Formula	Symmetry	Case	Method	Remark	Result
cubic ordered Ga0.75Al0.25P	P-43m	Re_Ga, ordered alloy	DD-RSH-CAM	-	zero phonon line (electron capture at charge +1) 1.72 eV; relaxation energy (electron capture at charge +1) 0.09 eV; emission peak if radiative (electron capture at charge +1) 1.63 eV; emission width at 300 K (electron capture at charge +1) 0.16 eV
trigonal Te	P3121	Pd_i	r²SCAN+rVV10 with HSE06 band edges	an unsure finite-size correction; a lower state may be missing; this method missed its lab check on levels	zero phonon line (hole capture at charge +1) 0.32 eV
1T-HfS2	P-3m1	Ag_Hf	HSE06	a lower state may be missing	zero phonon line (electron capture at charge -1) 0.96 eV; relaxation energy (electron capture at charge -1) 0.50 eV; mean phonon energy (electron capture at charge -1) 29 meV; lower bound on the Huang Rhys factor (electron capture at charge -1) 17.4; classical barrier to nonradiative capture (electron capture at charge -1) 0.10 eV; emission peak if radiative (electron capture at charge -1) 0.46 eV
rhombohedral LaAlO3	-	W_Al	r²SCAN with HSE06 band edges	-	zero phonon line (hole capture at charge +2) 3.01 eV; relaxation energy (hole capture at charge +2) 0.92 eV; mean phonon energy (hole capture at charge +2) 86 meV; lower bound on the Huang Rhys factor (hole capture at charge +2) 10.8; classical barrier to nonradiative capture (hole capture at charge +2) 1.18 eV; emission width at 300 K (hole capture at charge +2) 0.69 eV
orthorhombic Si2CN4	Aea2	Mo_i	r²SCAN with HSE06 band edges	a lower state may be missing	zero phonon line (electron capture at charge +1) 3.63 eV; relaxation energy (electron capture at charge +1) 1.21 eV; mean phonon energy (electron capture at charge +1) 66 meV; lower bound on the Huang Rhys factor (electron capture at charge +1) 18.4; classical barrier to nonradiative capture (electron capture at charge +1) 1.22 eV; emission width at 300 K (electron capture at charge +1) 0.72 eV
alpha-TeO2	-	Se_O	r²SCAN with HSE06 band edges	-	zero phonon line (electron capture at charge +2) 2.33 eV; relaxation energy (electron capture at charge +2) 1.62 eV; mean phonon energy (electron capture at charge +2) 33 meV; classical barrier to nonradiative capture (electron capture at charge +2) 0.08 eV
luzonite Ga0.75Al0.25As	P-43m	Mo_Al, ordered alloy	r²SCAN with HSE06 band edges	-	zero phonon line (hole capture at charge 0) 0.95 eV; relaxation energy (hole capture at charge 0) 0.06 eV; emission width at 300 K (hole capture at charge 0) 0.13 eV
zinc blende ZnS	F-43m	Co_i	r²SCAN with HSE06 band edges	a lower state may be missing	zero phonon line (electron capture at charge +2) 2.55 eV; relaxation energy (electron capture at charge +2) 0.49 eV; emission width at 300 K (electron capture at charge +2) 0.39 eV